First-principles data

Crystal & Symmetry & Functional & Energy of formation [eV per atom] & observed \\
\hline
Ti6O & P-31c & GGA-PBE & -0.82 & - \\
AgBiO2 & P21/m, no. 11 & r²SCAN & -0.85 & - \\
Ga3Pt7 & Pmc21, no. 26 & GGA-PBE & -0.48 & - \\
NbO3Rb & P4bm, no. 100 & r2SCAN+rVV10 & -2.76 & - \\
INbO2 & Pnma, no. 62 & r²SCAN & -2.17 & - \\
BiCs3Pb3 & P-1, no. 2 & r²SCAN & -0.43 & - \\
CuF3Rb & P4/mbm, no. 127 & r2SCAN+rVV10 & -2.42 & - \\
IPPt2 & P-4m2, no. 115 & rev-vdW-DF2 & -0.11 & - \\
Rh2ScSn2 & Pmmn, no. 59 & r²SCAN & -0.77 & - \\
NbO2Rb & P63/mmc, no. 194 & r2SCAN+rVV10 & -2.27 & - \\
Hf3S4Se2 & C2/m, no. 12 & r2SCAN+rVV10 & -1.72 & - \\
ordered ReTe1.5S0.5 & P-1, no. 2 & r2SCAN+rVV10 & -0.27 & - \\
TlPdBr3 & Pmma & r2SCAN+rVV10 & -0.56 & - \\
La2NiTcO6 & P21/c & r2SCAN+U & -2.77 & - \\
tetragonal GdSi2 & - & r²SCAN & -0.58 & - \\
AlO6TaTh & Cm, no. 8 & r²SCAN & -3.48 & - \\
Na2O3Ti & Imm2, no. 44 & r2SCAN+rVV10 & -2.67 & Na2O3Ti (phase not stated): formation enthalpy = -1551.6 kJ/mol (298.15 K) \\
Co3FeMn & C2/m, no. 12 & r²SCAN & -0.18 & - \\
Al4BiSe5 & P1, no. 1 & r2SCAN+rVV10 & -0.75 & - \\
Zr2GeSi & P21/m & GGA-PBE & -0.88 & - \\
BiCl6K2Tl & P21/c, no. 14 & r2SCAN+rVV10 & -1.68 & - \\
Cu2S2Tl & I4/mmm, no. 139 & r2SCAN+rVV10 & -0.35 & - \\
Ag2Na3Te10Tm5 & P-3m1, no. 164 & HSEsol & -1.31 & - \\
AgBr6CoCs2 & Fm-3m, no. 225 & r2SCAN+rVV10 & -1.15 & - \\